Formula & System & Functional & Remark & Result \\
\hline
α-In2Se3-type monolayer Al2SeTe2 (Te-Al-Se-Al-Te, bottom to top) & AbCaB stacking with sixfold metals and central anion centred, polar-form lattice & r²SCAN+rVV10 & not checked against measurements & ΔE_tot w.r.t. the polar polymorph 610.79 meV per 5-atom cell \\
non-crystalline Ga-Zn oxide of metal composition Ga:Zn = 1:5 & O atom (bonded to 3 Zn; to 4 Zn without the defect; 2.69 Å from the defect) at an O vacancy (charge +2; the missing O was bonded to 4 Zn; nearest metals Zn at 1.9 Å, Zn at 2.0 Å, Zn at 2.3 Å, Zn at 2.4 Å and Ga at 2.9 Å) & r2SCAN & not checked against measurements; a learned potential made the glass; without the cell's charged background, about 0.2 eV higher per unit of positive charge; with the core hole its sign may differ & initial-state contribution to the O 1s binding energy shift from the average over O atoms in the defect-free film 0.69 eV; initial-state O 1s core-level binding energy shift relative to the same atom in the defect-free structure 0.53 eV \\